DFT results

Q: What does HSE06 give for Mg₂O₄SnZn (P2/m, #10) (under an applied pressure of 16 GPa)?
A: The computed band gap is 0.60 eV.

Task: estimate the HSE06+D3 result for Ga₂In₄Se₃Te₃ (P3m1, #156) (under an applied pressure of 8 GPa).
Answer: computed band gap 0.80 eV

Q: What does HSE06 give for Al₃GeSc₂Si (P1̄, #2) (P1̄ chemical order, 0% hetero-pairs)?
A: The computed band gap is 0.00 eV.

Task: estimate the HSE06+D3(BJ) result for As₃ScSe₄Te₂ (Cm, #8).
Answer: computed band gap 0.96 eV

Q: What does revPBE0 give for C₂₈H₂₄N₂O₄S₄ (P1̄, #2)?
A: The computed band gap is 2.46 eV.

Q: What does LDA give for PbZnSe2 (C2/m)?
A: The computed band gap is 0.21 eV.

Task: estimate the r2SCANh result for Sr3Ca3As4Sb2 (P-62m).
Answer: computed band gap 0.51 eV

Task: estimate the optB88-vdW result for Cr₂Ge₂Sc (I4/mmm, #139).
Answer: computed band gap 0.00 eV